- W₂MoO₉ (No. 164), biaxially strained by +1.5% in the (0001) plane: PBEsol cell volume per atom 13.8 Å³/atom
- wurtzite mercury(II) telluride: BLYP softest optical mode frequency at q = 0 (negative if unstable) 22.63 cm-1
- ordered MnS₀.₅Te₀.₅ (No. 11), uniaxial [001] strain of -1.6%: SevenNet-0 (machine-learned potential) strain energy 1.012 meV atom⁻¹, σ (uniaxial, tension positive) -1.014 GPa
- orthorhombic silicon(IV) selenide, biaxially strained by +1.5% in the (001) plane, cell otherwise fixed: r2SCAN+D3(BJ) electron band mass 0.74 m₀
- LaLi₂In (No. 225), at 2 GPa: RPBE+D3 cell volume per atom 21.8 Å³/atom
- Cs₂AgGaCl₆ (No. 164), [0001] axis strained by +2.4%, remaining dimensions unchanged: PBE strain energy 1.307 meV atom⁻¹, σ (uniaxial, tension positive) 0.691 GPa
- CdSnZn2O4 (Imm2), at 2.5 GPa: MACE-MPA-0+D3(BJ) (machine-learned potential) cell volume per atom 14.3 Å³/atom
- bcc vanadium metal: CHGNet 0.3.0 (machine-learned potential) longitudinal sound velocity vl (polycrystalline) 5.967 km/s, S-wave velocity of the polycrystalline material 2.734 km/s, Debye temperature (elastic) 385.7 K; vs observed: longitudinal speed of sound = 6.027 km/s (298 K, quasi-isotropic), transverse speed of sound = 2774 m/s (293 K), Debye temperature = 380 K (bcc, calorimetric)
- Sn₃TiS₄Se₄ (No. 156): GLLB-SC electron band mass 0.80 m₀
- BP (P-6m2), +1% biaxial strain in the (0001) plane: rev-vdW-DF2 out-of-plane strain ε⊥ for the (0001) orientation 0.076 %
- Pd₃Al (No. 221): r2SCAN (remark: without LO-TO splitting) highest phonon wavenumber at q = 0 (without LO–TO splitting) 232 cm-1
- MnFe3N (P4/mmm), +6.75% shear strain between [001] and [110]: PBEsol DOS within ~0.2 eV of EF 1.105 states/eV per atom, spin polarization P close to the Fermi level -30.44 %, largest local spin magnetic moment μ_spin 2.935 μB, strain energy 7.860 meV atom⁻¹, shear component of the stress tensor 3.485 GPa
- Hg₃S₂Se (No. 156): PBEsol (remark: without LO-TO splitting) highest phonon wavenumber at q = 0 (without LO–TO splitting) 271 cm-1
- Ca6P3Br2Cl (P31m): PBEsol cell volume per atom 28.9 Å³/atom
- WMo3O8 (P-6m2): LDA directionally averaged hole effective mass (harmonic mean) 0.523 m₀
- MoReS2Se2 (P-6m2): LDA DOS within ~0.2 eV of EF 0.393 states/eV per atom